Sn₃CuAg₁₁Sb (space group Pmm2, no. 25), neutral point defect v(Sn) (next to 12 Ag), 32-site supercell by rev-vdW-DF2 -> average DOS within approximately ±0.4 eV of the Fermi level 0.295 states/eV per atom
PdPt₇ (space group Fm-3m, no. 225) by WC -> average DOS within approximately ±0.4 eV of the Fermi level 1.556 states/eV per atom
In₃RhCa₂ (space group R-3m, no. 166), point defect Ti(Ca), site fraction 1/8 by HSE06 -> average DOS within approximately ±0.4 eV of the Fermi level 0.407 states/eV per atom, degree of spin polarisation around EF 2.09 %, maximum site-projected spin moment 1.756 Bohr magnetons
ThRh2B2C (space group I4/mmm), N substituting for B, 1 in 10 by HSE06 -> average DOS within approximately ±0.4 eV of the Fermi level 0.185 states/eV per atom